rev-vdW-DF2 run on α-cristobalite SiO2(101) with 4.9 single silanols per nm², band of the Si-O stretch of OH bonded to Si (mixed with the bend of OH bonded to Si; motion of the slab's own bonds; 6 modes per cell) at the reacting site before the step La-O-H* + HfCl4 → La-O-HfCl3* + HCl (earlier: LaCp3 binds at O-H and loses Cp as CpH, then H2O replaces the grafted group's Cp with OH, releasing CpH (twice)), 1.6 nm² cell (remark: such values missed their lab check in r2SCAN+rVV10; other bonds also changed, which the equation doesn't show) finished: harmonic wavenumber (intensity-weighted mean) = 868 cm-1